DFT results

In2Al3N3P2 (space group No. 160) was studied in SevenNet-0 (machine-learned potential) (remark: doubtful: it relaxed to a cell whose proportions differ from the given one's by over 8%; without LO-TO splitting), where its top zone-centre optical mode equals 665 cm-1.

Within HSE, CrIr2Ni9 (space group P4/mmm) (remark: doubtful; without LO-TO splitting) is found to have a top zone-centre optical mode of 307 cm-1.

Within MACE-MPA-0 (machine-learned potential), titanium tantalum cobalt germanide (Ti3TaCo4Ge4) (space group No. 25) (remark: without LO-TO splitting) is found to have a top zone-centre optical mode of 293 cm-1.

gold germanide (Au8Ge) (space group No. 139) was studied in PET-MAD-S 1.6 (machine-learned potential) (remark: without LO-TO splitting), where its top zone-centre optical mode equals 114 cm-1.

Pd4Cd5 (space group C2/m) was studied in PET-MAD-S 1.6 (machine-learned potential) (remark: without LO-TO splitting), where its top zone-centre optical mode equals 175 cm-1.

Within MACE-MPA-0 (machine-learned potential), intermetallic Fe5Pt4Mn (space group No. 47) (remark: without LO-TO splitting) is found to have a top zone-centre optical mode of 208 cm-1.

Within MACE-MPA-0 (machine-learned potential), SrCa2YTe4 (space group P2/m) (remark: without LO-TO splitting) is found to have a top zone-centre optical mode of 167 cm-1.

Within MACE-MPA-0 (machine-learned potential), intermetallic MoAg2Co (space group No. 63) (remark: without LO-TO splitting) is found to have a top zone-centre optical mode of 221 cm-1.

tin mercury selenide (SnHgSe2) (space group No. 122) was studied in PET-MAD-S 1.6 (machine-learned potential) (remark: without LO-TO splitting), where its top zone-centre optical mode equals 155 cm-1.

Ga3Al3P4Sb2 (space group No. 156) was studied in PET-OMAD-S (machine-learned potential) (remark: without LO-TO splitting), where its top zone-centre optical mode equals 425 cm-1.

ordered In0.25Ga0.375Al0.375N (space group No. 156) was studied in PET-OMat-S (machine-learned potential) (remark: without LO-TO splitting), where its top zone-centre optical mode equals 752 cm-1.

Ru7Co (space group P-6m2) was studied in MACE-MPA-0 (machine-learned potential) (remark: without LO-TO splitting), where its top zone-centre optical mode equals 247 cm-1.